* RhNi3 intermetallic (space group Pm-3m): rVV10 orbital contribution to the magnetic moment of the most magnetic element 0.057 μB
* strontium lead selenide (Sr4PbSe5) (space group I4/m): HISS+SOC theoretical smallest direct gap 2.384 eV